Calculated properties

Within HSE, W on Hf's site in amorphous HfO2 (mean over sites) (remark: this method failed its lab check; a learned potential made the glass) is found to have an E(+2/+1) - E_VBM of 2.93 eV, an E_CBM - E(+2/+1) of 2.68 eV, an E(+1/0) - E_VBM of 3.61 eV, a donor ionization energy (+1/0) of 2.00 eV, an acceptor ionization energy (0/−1) of 4.47 eV and an E_CBM - E(0/−1) of 1.15 eV.
Within r²SCAN, Sb on La's site in amorphous La2O3 (mean over sites) (remark: the same calculation in HSE06 failed its lab check; a learned potential made the glass) is found to have an E(+2/+1) - E_VBM of 2.47 eV, an E(+1/0) - E_VBM of 0.79 eV, an acceptor ionization energy (0/−1) of 3.17 eV and an E(+2/0) - E_VBM of 1.63 eV.